formula & symmetry & theory & electronic density of states near the Fermi level (within about 0.2 eV) [states/eV per atom] \\
\hline
orthorhombic LuScMn4C4 & F222, No. 22 & DFT-r2SCAN & 0.688 \\